Calculated properties

| Compound | System | Theory | Remark | Result | expt. |
|---|---|---|---|---|---|
| one Ti adatom on free-standing monolayer 1H-MoS₂ with one Mo replaced by Nb | at its adsorption site | r²SCAN+rVV10 | this method missed its lab check | normal distance to the central plane of the 2D layer 3.04 angstrom | - |
| low-density amorphous InGaZnO₄ (5.53 g/cm³) | O atom (neighbours Ga at 1.85 Å (which has 4 O), Zn at 1.90 Å (5 O), Zn at 1.92 Å (3 O); 2.61 Å from the defect) at an O vacancy holding two H (charge +1; as two H on metals; the missing O was bonded to 1 Ga and 2 Zn; nearest metals Zn at 1.8 Å, Ga at 2.2 Å, Zn at 2.5 Å, Zn at 3.3 Å and Ga at 3.7 Å) | LAK on r²SCAN geometries | a learned potential made the glass; the structure isn't a minimum in HSE06; this form is never the stable one in HSE06 | isotropic ¹⁷O hyperfine constant a_iso -28.1 MHz; smallest-magnitude principal value of the ¹⁷O hyperfine tensor -5.6 MHz; oxygen-17 principal hyperfine parameter A of intermediate magnitude -5.7 MHz; ¹⁷O HFC tensor principal value of greatest magnitude -73.0 MHz | - |
| amorphous Al₂O₃ with 7.2 F/nm² | ligand transfer F* + SiCl4 → Cl* + SiFCl3, which hands Cl to a top Al atom (originally bonded to 2 O and 2 F), 1.11 nm² surface cell | rev-vdW-DF2//r²SCAN+rVV10 | r2SCAN+rVV10 missed its lab check on barriers; one patch of a glass that a learned potential made; the surface is metastable, as it has a lower form | activation barrier relative to the adsorbed state 0.65 eV; transition-state energy vs. reactants at infinite separation 0.20 eV; barrier for the reverse step, starting from the adsorbed products 0.71 eV; overall activation energy with desorption included, taken as the largest climb from any state to a later one 0.65 eV | - |
| gaseous BCl3(PH3) | name: trichloro(phosphine)boron | binary-encounter-Bethe (BEB) theory on Hartree-Fock orbitals with an ωB97M-V threshold | not checked against measurements | maximum total electron-impact ionization cross section 15.5 Å²; electron energy at the ionization cross section maximum 68 eV | - |
| B4 ZnO | manganese incorporated on the zinc sublattice, charge +2, spin 3/2, about Cs symmetry, nucleus: Zn with 4 O at 1.94 to 2.13 Å, 3.28 Å from the atom with the most spin, mean of 3 alike | HSE06 | - | ⁶⁷Zn quadrupolar coupling constant C_Q 26.8 MHz; nuclear quadrupole coupling asymmetry η 0.11; Voronoi atomic spin population ρ 0.003 electrons; site-projected net spin of s character (PAW sphere) 0.001 electrons; local p-channel spin population (PAW-sphere projection) 0.002 electrons | - |
| 3C-SiC | phosphorus incorporated on the carbon sublattice | HSE06 + a hydrogenic model with r²SCAN's band mass | this method missed its lab check | charge-state transition level (0/+) referenced to the VBM 2.19 eV; charge-state transition level (0/+) under the CBM 0.04 eV | SiC (4H, P63mc): defect level below the conduction band 93 meV (for P, 300 K, donor, cubic site), defect level below the conduction band 93 meV (for P, donor, deeper of two levels) |
| clean (100)-oriented TiN surface | reaction Mo(MeCp)(CO)2(NO) → O* + C8H7MoNO2* (Mo(MeCp)(CO)2(NO) = dicarbonyl(methylcyclopentadienyl)(nitrosyl)molybdenum) at a full inhibitor layer of bis(dimethylamino)dimethylsilane (bound by SiMe2(NMe2)2 → SiC4H12N* + C2H6N*; 1.1 per nm²), less one molecule per cell,, 1.78 nm² supercell | optB88-vdW//r²SCAN+rVV10 | not checked against measurements; its electronic state is in doubt | ΔE_rxn (separated reactants → adsorbed products) -3.33 eV | - |
| reaction Ru(C6H6)(chd)* → Ru(cyclo[CCHCHCHCHCH])(chd)* + H* on Ru(0001) precovered with 5.0 O per nm² | 1.59 nm² cell, chd: 1,3-cyclohexadiene | r²SCAN+rVV10//rev-vdW-DF2 | the same calculation in rev-vdW-DF2 missed its lab check on clean surfaces' barriers | reaction barrier measured from the adsorbed reactant 0.63 eV; change in transition-state energy from the clean surface, with both energies relative to the gas 0.04 eV | - |